## AgAlSe4Zn2 (#121)
r2SCAN+rVV10 results
formation energy per atom: -0.76 eV/atom

## Hg3Sr4Tl (#139)
DFT (r2SCAN) results
formation energy per atom: -0.57 eV/atom

## pyrite-type zinc diselenide
hybrid DFT (HSE06) results
formation energy per atom: -0.45 eV/atom

## MnRa2S3 (#62)
r2SCAN+rVV10 results
formation energy per atom: -1.95 eV/atom

## As2Bi2K5 (#12)
r2SCAN+rVV10 results
formation energy per atom: -0.52 eV/atom

## KCr(SO4)2 (chromium potassium sulfate) (#12)
r2SCAN+U results
formation energy per atom: -1.93 eV/atom
lab value: KCr(SO4)2 (phase not stated): formation enthalpy -2.03 eV/atom (298 K)

## Li6MgPd12 (#148)
r2SCAN+rVV10 results
formation energy per atom: -0.32 eV/atom

## BaMg2S3 (Cmcm)
r2SCAN+rVV10 results
formation energy per atom: -1.88 eV/atom